Simulation summary

Task: estimate the DFT-LDA result for Hf4CN3 (Cmmm, orthorhombic).
Answer: density of states N(E) averaged over approximately E_F ± 0.2 eV 0.247 states/eV per atom

Q: What does r²SCAN give for PtPdSi2 (Pmn21)?
A: The density of states N(E) averaged over approximately E_F ± 0.2 eV is 0.250 states/eV per atom.

Task: estimate the LAK result for IrPd2PtSi4 (Pm, monoclinic).
Answer: density of states N(E) averaged over approximately E_F ± 0.2 eV 0.206 states/eV per atom

Q: What does TPSS give for Hg2SSe (R-3m, rhombohedral) (in the unit cell of Pb2SSe)?
A: The density of states N(E) averaged over approximately E_F ± 0.2 eV is 0.570 states/eV per atom and the avg. Fermi velocity v_F is 3.913 10⁵ m/s.

Q: What does DFT-LDA give for WZrSe2S2 (P3m1, trigonal) (remark: doubtful)?
A: The density of states N(E) averaged over approximately E_F ± 0.2 eV is 0.177 states/eV per atom.

Task: estimate the r²SCAN result for SnSi3C2Ge2 (Cm, monoclinic) ((001)-plane biaxial strain: -0.5%).
Answer: density of states N(E) averaged over approximately E_F ± 0.2 eV 0.037 states/eV per atom, ΔE vs. the undeformed cell 0.670 meV per atom and average in-plane normal stress (+ tensile, − compressive) -1.130 GPa

Q: What does GGA-PBEsol give for Ni2PtIrSi4 (Pm, monoclinic) (uniaxial [001] strain of -1%)?
A: The density of states N(E) averaged over approximately E_F ± 0.2 eV is 0.263 states/eV per atom, the ΔE vs. the undeformed cell is 0.818 meV per atom and the uniaxial tensile stress (negative in compression) is -1.909 GPa.

Task: estimate the GGA-PBE result for Mn3Co3Sn2 (P4mm) (remark: not the ground state).
Answer: density of states N(E) averaged over approximately E_F ± 0.2 eV 1.107 states/eV per atom, degree of spin polarisation around E_F -37.49 % and maximum local spin moment 2.670 μB

Task: estimate the GGA-PBE result for Ga2Al2N3As (Pm) (+1% uniaxial strain along [100]).
Answer: density of states N(E) averaged over approximately E_F ± 0.2 eV 0.061 states/eV per atom

Task: estimate the r²SCAN result for FeMoPBi (Pm, monoclinic) (in the unit cell of FeMoPSb).
Answer: density of states N(E) averaged over approximately E_F ± 0.2 eV 0.684 states/eV per atom, degree of spin polarisation around E_F -9.14 % and maximum local spin moment 1.573 μB

Task: estimate the WC result for InAuCs2Br6 (P4/mmm, tetragonal).
Answer: density of states N(E) averaged over approximately E_F ± 0.2 eV 0.094 states/eV per atom

Task: estimate the PBEsol+SOC result for A7 Sb (uniaxial [11-20] strain of +0.5%) (remark: doubtful).
Answer: density of states N(E) averaged over approximately E_F ± 0.2 eV 0.082 states/eV per atom

Task: estimate the GGA-PBEsol result for Co2Mo (Fd-3m, cubic).
Answer: density of states N(E) averaged over approximately E_F ± 0.2 eV 1.704 states/eV per atom, degree of spin polarisation around E_F -17.00 % and maximum local spin moment 0.517 μB

Task: estimate the GGA-PBEsol result for ZrSe2 (Fm-3m, cubic) (remark: doubtful).
Answer: density of states N(E) averaged over approximately E_F ± 0.2 eV 0.498 states/eV per atom

Task: estimate the rev-vdW-DF2 result for WTa2CN2 (Amm2, orthorhombic).
Answer: density of states N(E) averaged over approximately E_F ± 0.2 eV 0.134 states/eV per atom

Q: What does DFT-LDA give for PtPdSbP (P3m1, trigonal)?
A: The density of states N(E) averaged over approximately E_F ± 0.2 eV is 0.474 states/eV per atom and the avg. Fermi velocity v_F is 6.032 10⁵ m/s.

Q: What does DFT-LDA give for NiCoFe2 (Fm-3m, cubic) (at 6 gigapascals)?
A: The density of states N(E) averaged over approximately E_F ± 0.2 eV is 1.548 states/eV per atom, the degree of spin polarisation around E_F is -76.15 % and the maximum local spin moment is 2.472 μB.

Task: estimate the GGA-PBE result for Co3Cu3Ni2 (P-6m2, hexagonal).
Answer: density of states N(E) averaged over approximately E_F ± 0.2 eV 1.642 states/eV per atom, degree of spin polarisation around E_F -79.62 % and maximum local spin moment 1.768 μB

Q: What does DFT-LDA give for CrTaH (Amm2, orthorhombic)?
A: The density of states N(E) averaged over approximately E_F ± 0.2 eV is 0.618 states/eV per atom and the avg. Fermi velocity v_F is 3.785 10⁵ m/s.

Q: What does GGA-PBEsol give for CoRu (R-3m, rhombohedral) (remark: not the ground state)?
A: The density of states N(E) averaged over approximately E_F ± 0.2 eV is 1.348 states/eV per atom, the avg. Fermi velocity v_F is 4.145 10⁵ m/s, the degree of spin polarisation around E_F is -9.34 %, the maximum local spin moment is 0.962 μB and the ΔE (vs. Cmmm phase) is -231.3 meV per atom.

Q: What does r2SCAN+rVV10 give for Hg2AsCl (R3m, rhombohedral)?
A: The density of states N(E) averaged over approximately E_F ± 0.2 eV is 0.154 states/eV per atom.

Q: What does DFT-LDA give for SnCuO2 (P4mm, tetragonal) (remark: doubtful: it relaxed to a cell whose proportions differ from the given one's by over 8%)?
A: The density of states N(E) averaged over approximately E_F ± 0.2 eV is 0.468 states/eV per atom and the avg. Fermi velocity v_F is 3.312 10⁵ m/s.

Q: What does DFT-LDA give for PdTiSi2 (P4/mmm, tetragonal)?
A: The density of states N(E) averaged over approximately E_F ± 0.2 eV is 0.452 states/eV per atom and the avg. Fermi velocity v_F is 4.365 10⁵ m/s.

Task: estimate the GGA-PBEsol result for NbTaSc2Se6 (R3, rhombohedral) (+3% (0001) biaxial strain, out-of-plane dimension fixed).
Answer: density of states N(E) averaged over approximately E_F ± 0.2 eV 0.583 states/eV per atom